DFT results

B on Si's site next to Mg on Si's site in 4H-SiC (P63mc) (on the quasi-cubic site of Si and the quasi-cubic site of Si, net spin 2 μB at charge -1 and 1 μB at charge -2) was studied in DD-r2SCAN (remark: the spin is unsure; such barriers missed their lab check, and real ones can be far lower), where its Marcus activation energy for hole capture by the defect in charge state -2 equals 0.48 eV.

Within r2SCAN, Ag on C's site in C (Fd-3m) (net spin 2 μB at charge +1 and 3 μB at charge 0) (remark: the spin is unsure; such barriers missed their lab check, and real ones can be far lower) is found to have a Marcus activation energy for hole capture by the defect in charge state 0 of 1.55 eV.

A Sn_{Si}-S_{O} pair in alpha-quartz silicon dioxide (#154) (net spin 0 μB at charge +2 and 1 μB at charge +1, in a metastable form at charge +1) was studied in HISS (remark: it has rearranged away from the named sites; one charge is never the lowest (negative U); one vibration describes it poorly; such barriers missed their lab check, and real ones can be far lower), where its Marcus barrier for conduction-band electron capture by the +2 charge state equals 2.07 eV, its classical hole-capture energy barrier from the crossing of the configuration-coordinate curves, initial charge +1 equals 0.26 eV and its Marcus activation energy for hole capture by the defect in charge state +1 equals 0.06 eV.

Within HSE06, the Cd_{Ga} defect in beta-gallia (on the Ga site with 6 O neighbours at a mean 2.00 Å, net spin 1 μB at charge 0 and 0 μB at charge -1) (remark: the host also self-traps holes; such barriers missed their lab check, and real ones can be far lower) is found to have a Marcus activation energy for hole capture by the defect in charge state -1 of 0.01 eV.

The S_{O} defect in HZO (#7) (on the O site with 2 Hf + 2 Zr neighbours at a mean 2.19 Å, net spin 0 μB at charge +6 and 1 μB at charge +5) was studied in HSE06 (remark: it has rearranged away from the named sites; one charge is never the lowest (negative U); an unsure charge correction; the carrier changes its orbital on the way; a lower structure may be missing; such barriers missed their lab check, and real ones can be far lower), where its Marcus barrier for conduction-band electron capture by the +6 charge state equals 0.04 eV.

The Mn_{Al} defect in aluminum nitride (net spin 4 μB at charge 0 and 5 μB at charge -1) was studied in HISS (remark: such barriers missed their lab check, and real ones can be far lower), where its Marcus activation energy for hole capture by the defect in charge state -1 equals 0.67 eV.

Within DD-r2SCAN, the V_{Sb} defect in gallium antimonide (net spin 0 μB at charge +1 and 1 μB at charge 0) (remark: one charge is never the lowest (negative U); the carrier changes its orbital on the way; one vibration describes it poorly; such barriers missed their lab check, and real ones can be far lower) is found to have a Marcus barrier for conduction-band electron capture by the +1 charge state of 0.00 eV, a classical hole-capture energy barrier from the crossing of the configuration-coordinate curves, initial charge 0 of 0.00 eV and a Marcus activation energy for hole capture by the defect in charge state 0 of 0.00 eV.

Within HSE06, a C_{Si}-C_{Si} pair in silicon (net spin 0 μB at charge 0 and 1 μB at charge -1) (remark: the spin is unsure; may be a broken-symmetry spin state; the pair isn't bound at some charges; such barriers missed their lab check, and real ones can be far lower) is found to have a Marcus activation energy for hole capture by the defect in charge state -1 of 0.62 eV.

Cd on Ga's site next to a vacancy of Ga in wurtzite GaN (P63mc) (net spin 2 μB at charge 0 and 3 μB at charge -1, in a metastable form at charge 0) was studied in r2SCAN (remark: the same atoms are lower as another defect; may be a broken-symmetry spin state; the spin is unsure; such barriers missed their lab check, and real ones can be far lower), where its Marcus barrier for conduction-band electron capture by the 0 charge state equals 2.11 eV and its Marcus activation energy for hole capture by the defect in charge state -1 equals 0.02 eV.

The Co_{La} defect in A-type lanthanum(III) oxide (net spin 6 μB at charge +2 and 5 μB at charge +1) was studied in DD-r2SCAN (remark: the same atoms are lower as another defect; the spin is unsure; the host also self-traps holes; such barriers missed their lab check, and real ones can be far lower), where its Marcus activation energy for hole capture by the defect in charge state +1 equals 0.00 eV.

Within r2SCAN, an Al_{Hf}-Al_{Hf} pair in m-hafnium dioxide (net spin 0 μB at charge 0 and 1 μB at charge -1, in a metastable form at charge -1) (remark: one charge is never the lowest (negative U); the host also self-traps holes; from an extrapolated curve; such barriers missed their lab check, and real ones can be far lower) is found to have a Marcus activation energy for hole capture by the defect in charge state -1 of 0.23 eV.

Within r2SCAN, the Mn_{Si} defect in disilicon dinitride oxide (#36) (net spin 3 μB at charge 0 and 4 μB at charge -1) (remark: such barriers missed their lab check, and real ones can be far lower) is found to have a Marcus barrier for conduction-band electron capture by the 0 charge state of 2.14 eV and a Marcus activation energy for hole capture by the defect in charge state -1 of 0.32 eV.